With PBE, we obtain for the (11-20) face of CuPt-ordered Ga0.5Al0.5As (slab thickness = 10.1 Å) an ionization energy of 5.12 eV.
With PBE+D3(BJ), we obtain for the (11-20) face of Ga2AlPAs2 in P3m1, No. 156 (slab thickness = 6.0 Å) an ionization energy of 5.19 eV.
With PBEsol, we obtain for the (11-20) face of ordered Mg0.25Cd0.75S0.25Se0.75 in R3m, No. 160 (slab thickness = 6.4 Å) an ionization energy of 5.79 eV.
Calculations on the (110) face of CrTaO4 (chromium tantalate) in I4_1md, No. 109 (slab thickness = 9.3 Å) with PBEsol yield an ionization energy of 5.98 eV.
Calculations on the (10-11) surface of akimotoite (MgSiO3) in R-3 (7.8 Å film) with PBE yield an ionization energy of 5.41 eV.
With PBEsol, we obtain for the (11-20) surface of SrLi4CTe in R3m (4.3 Å film) (remark: doubtful: the cells may differ in a second way, such as a distortion that only some of them made, so their differences needn't come from the stated change) an ionization energy of 3.04 eV.
With PBEsol, we obtain for the (11-20) face of SnSi5 in P3m1, No. 156 (hydrogen-terminated film, 6.0 Å thick) an ionization energy of 4.80 eV.
With LDA, we obtain for a sheet of Ge3SSeTe (remark: doubtful) an ionization energy of 5.90 eV.
Calculations on the (100) face of t-hafnium oxide (slab thickness = 3.6 Å) with HSE06@PBE yield an ionization energy of 7.24 eV.
With PBEsol, we obtain for the (010) surface of YScN2 in C2/m (8.3 Å film) an ionization energy of 2.96 eV.
With revTPSS, we obtain for the (10-10) surface of CsCdBr3 in P63/mmc (6.6 Å film) an ionization energy of 5.81 eV.
With PBEsol, we obtain for the (110) face of thortveitite-type scandium disilicate (slab thickness = 10.1 Å) an ionization energy of 7.24 eV.
With HSE06@PBE, we obtain for the (10-10) face of wurtzite zinc selenide in P6_3mc, No. 186 (slab thickness = 13.8 Å) an ionization energy of 6.31 eV. As measured, ZnSe (phase not stated) has an ionisation energy of 6.82 eV (photothreshold).
Calculations on the (11-20) face of ordered In0.5Ga0.5P0.5As0.5 in P3m1, No. 156 (slab thickness = 4.1 Å) with PBE+D4 yield an ionization energy of 5.50 eV.
With r2SCAN+rVV10, we obtain for a 2D form of Ge2SbBiSe5 in P3m1, No. 156 (1 ML) (remark: doubtful) an ionization energy of 5.48 eV.
With r2SCAN, we obtain for the (11-20) face of Al3NPAs in P3m1, No. 156 (slab thickness = 3.7 Å) an ionization energy of 5.75 eV.
With LDA, we obtain for the (110) surface of zinc-blende SiGe in F-43m (7.9 Å film, hydrogen-capped) an ionization energy of 4.38 eV.
With LDA, we obtain for the (100) face of In3P2Sb in I-4m2, No. 119 (slab thickness = 6.5 Å) an ionization energy of 4.90 eV.
Calculations on the (110) face of chalcopyrite magnesium germanium phosphide (slab thickness = 8.2 Å) with r2SCAN yield an ionization energy of 5.59 eV.
Calculations on the (110) face of zinc-blende scandium nitride in F-43m, No. 216 (slab thickness = 5.1 Å) with HSE06 yield an ionization energy of 4.00 eV.
With HSE03, we obtain for the (100) face of tetragonal zirconia (slab thickness = 5.4 Å) an ionization energy of 5.75 eV.
Calculations on the (11-20) surface of GaAlP2 in P3m1 (5.8 Å film) with LDA yield an ionization energy of 5.91 eV.
With HSE06, we obtain for the (110) face of zinc-blende indium antimonide (slab thickness = 9.1 Å) an ionization energy of 4.92 eV. Experimentally, the (110) surface of InSb (F-43m) has an ionisation energy of 4.77 eV (single crystal, (110) face, photoelectric threshold).
With PBE+D3(BJ), we obtain for the (10-10) surface of wurtzite CdO in P63mc (15.7 Å film) an ionization energy of 5.54 eV.